When polar orthorhombic (Pca21) HfO$_{2}$ with Al on 6.25% of the cation sites and Ta on 6.25% of the cation sites ((001) film at 0% biaxial strain, one quasi-random Hf28Al2Ta2O64 cell) is calculated with r2SCAN meta-GGA (remark: not checked against measurements), the average clamped static dielectric constant is 22.8, the ε$_{zz}$^S (static, z along the film normal) is 24.4, the average high-frequency dielectric constant ε$_{∞}$ is 4.69, the static k value along the long a-axis at fixed strain is 19.1, the κ along b (static, fixed strain) is 25.1 and the ε$_{c}$ at fixed strain (static, polar axis) is 24.4.

We ran r2SCAN meta-GGA on the Li-B pair (Li$_{\mathrm{i}}$–B$_{\mathrm{Si}}$) in alpha-quartz SiO$_{2}$ (charge 0, atom: Li with 4 O at 1.87 to 2.05 Å and 1 B at 2.42 Å, part of the defect) and found that its Li Bader charge q (ground state) is 0.86 e.

We ran r2SCAN+rVV10 on the reaction Si-N + HF → Si-F + H-N of one molecule with one Si-N bond in amorphous silicon nitride with excess silicon and 13 at.% incorporated H (SiN:H, simulated as Si$_{52}$N$_{56}$H$_{16}$) (at one 1.79 Å bond picked for a low product, with the attacked Si bonded to 3 N and 1 Si, and the leaving N to 3 Si at angles of 111° and 128° to the bond, with the molecule beside it, before it reacts) (remark: the glass is a bond-switching model) and found that its distance between the attacked Si and the leaving N is 1.84 Å, its distance between the attacked Si and the F of the molecule is 2.96 Å, its F–H distance (F from the molecule, H the transferred atom) is 0.98 Å and its r(leaving N···transferred H) is 1.62 Å.

We ran r2SCAN meta-GGA on an unsupported nanowire of diameter 0.59 nm with its axis along [110], made of RhSi [P2$_{1}$3] (14 atoms per repeat, as Rh7Si7) (remark: this method missed its lab check on elements' work functions) and found that its work function Φ is 4.53 eV.

We ran r2SCAN with semicore states on a Zn atom (bonded to 4 O at 1.91 to 2.06 Å) in amorphous 5:1:6 indium-gallium-zinc oxide (defect-free, quenched sample 3) (remark: such values missed their lab check; a learned potential made the glass) and found that its ⁶⁷Zn C_Q is 35.0 MHz.

We ran HSE06//r2SCAN+rVV10 on a F adatom on bare AlN(10-10) (remark: the same calculation in r2SCAN+rVV10 missed its lab check on barriers) and found that its lowest hopping diffusion barrier is 0.821 eV and its hopping diffusion barrier along the second easiest direction is 3.207 eV.

We ran r2SCAN with HSE06 band edges on a Sb substitutional on Zr (Sb$_{\mathrm{Zr}}$) in HfZrO$_{4}$ [Cmmm] (remark: such peaks were too low in GaN; this method missed its lab check on levels) and found that its luminescence band maximum for radiative capture of a hole by the defect with charge -1 is 1.88 eV.

We ran harmonic transition-state theory on rev-vdW-DF2 on the C$_{6}$H$_{6}$* → c-[CCHCHCHCHCH]* + H* step on the Co(0001) slab (remark: this method missed its lab check on barriers) and found that its log10 of the forward rate constant in s⁻¹ at 200 °C is 3.8, its log10 of the forward rate constant in s⁻¹ at 300 °C is 5.4, its log10 of the forward rate constant in s⁻¹ at 400 °C is 6.6, its log₁₀(k_−1/s⁻¹), reverse step, per site with θ = 1 for each reacting adsorbate, T = 300 °C is 9.8 and its log10 of the reaction probability per gas-surface collision at 300 °C is 0.0.

We ran DD-PBE0 on HSE06 geometries on the H-H pair (H$_{\mathrm{i}}$–H$_{\mathrm{i}}$) in MgO [Fm-3m] (charge +1, spin 1/2, about D2h symmetry, nucleus: Mg with 2 H at 1.91 Å and 4 O at 1.95 to 2.07 Å, 2.51 Å from the atom with the most spin, mean of 2 alike) (remark: this charge is never the stable one) and found that its ²⁵Mg quadrupolar coupling constant C$_{Q}$ is 3.64 MHz and its N↑ − N↓ in the atom's Voronoi cell is 0.022 electrons.

We ran CCSD(T)//ωB97X-D3(BJ) on the gas-phase silylation MoO2Cl2 + SiH2Cl2 → MoO2(SiHCl2)Cl + HCl (remark: not checked against measurements; its basis overbinds saddles with such heavy atoms, so the barrier is probably too low) and found that its activation enthalpy at 298 K relative to the separated reactants on the singlet surface is 165.0 kJ/mol.

We ran transition-state theory on r2SCAN+rVV10 on the reaction [C4H12NSi]* + Mo(NtBu)2(NMe2)2 → NMe2* + [C4H12NSi]Mo(NtBu)2(NMe2)* (Mo(NtBu)2(NMe2)2 = bis(tert-butylimido)bis(dimethylamido)molybdenum) at a full inhibitor layer of bis(dimethylamino)dimethylsilane (bound by SiMe2(NMe2)2 → SiC4H12N* + C2H6N*; 1.3 per nm²) on bare (110) face of tungsten (1.48 nm² cell, gas at 10 Pa) (remark: not checked against measurements; a higher saddle may lie on the way; with estimated vibrations) and found that its log10 of the net rate per site in s⁻¹ at 150 °C, ignoring competing reactions is -38.0, its log10 of the net rate per site in s⁻¹ at 250 °C, ignoring competing reactions is -32.0 and its log10 of the net rate per site in s⁻¹ at 350 °C, ignoring competing reactions is -27.9.

When the reaction Ru(tmm)(CO)3 → Ru(tmm)(CO)2* + CO* (Ru(tmm)(CO)3 = tricarbonyl(trimethylenemethane)ruthenium) on bare Ru(0001) (1.01 nm² cell) is calculated with optB88-vdW//r2SCAN+rVV10 (remark: not checked against measurements), the reaction energy with the products still adsorbed and the surface annealed, referenced to the separated reactants is -3.51 eV.

When a slab model of the orthorhombic Pca21 HfO$_{2}$ (001) surface (free-standing, 6 cation layers) (polar axis c, at +1.5% biaxial strain, bare, faces named by its polarization as cut) is calculated with HSE06 on r2SCAN+rVV10 geometries (remark: not checked against measurements), the E$_{bulk}$(parent crystal, same strain) − E$_{bulk}$(monoclinic P21/c, unstrained) is 92.4 meV per cation.

When Ge-site N substitution at the I3 (T2) fault lying in the (0001) plane of Ge [P6$_{3}$/mmc] (charge +1, relative to its site in the bulk) is calculated with r2SCAN (VASP) (remark: not checked against measurements; the charge may not stay on the guest), the site energy at 1.2 Å from the fault center (hexagonal stacking) is -0.002 eV, the segregation energy in a cubic-stacked layer 2.1 Å from the fault centre is -0.002 eV, the segregation energy in a cubic-stacked layer 4.5 Å from the fault centre is -0.006 eV, the site energy at 5.3 Å from the fault center (hexagonal stacking) is 0.018 eV and the site energy at 11.1 Å from the fault center (hexagonal stacking) is 0.002 eV.

We ran DFT-LDA on wurtzite GaN co-doped with Mg (16.7% of cation sites) and Ta (8.33% of cation sites) (stress-free, one quasi-random Ga36Mg8Ta4N48 cell) (remark: not checked against measurements) and found that its a-axis lattice parameter is 3.207 Å and its lattice parameter c is 5.167 Å.

When ScCu$_{2}$Si$_{2}$ [I4/mmm] ((100) top surface, current along [010], single crystal with fully diffuse surfaces) is calculated with r2SCAN + a Boltzmann size-effect model (remark: not checked against measurements; its bulk resistivity comes from a calculation that missed its lab check), the 295 K resistivity of a 5 nm-thick film is 29.1 μΩ·cm, the 295 K resistivity of a 10 nm-thick film is 20.2 μΩ·cm and the 295 K resistivity of a 20 nm-thick film is 14.9 μΩ·cm.